Computed values

Within LAK on r2SCAN geometries, an O atom (bonded to 2 In and 1 Ga; 3.40 Å from the defect) at an O vacancy (charge +2; the missing O was bonded to 2 In, 1 Ga and 1 Zn; nearest metals In at 2.1 Å, Ga at 2.2 Å, In at 2.3 Å, Zn at 2.6 Å and In at 3.2 Å) in amorphous In-Ga-Zn-O (In:Ga:Zn = 2:3:1) (remark: such values missed their lab check; a learned potential made the glass) is found to have a ¹⁷O quadrupole coupling constant (C_Q) of 5.13 MHz.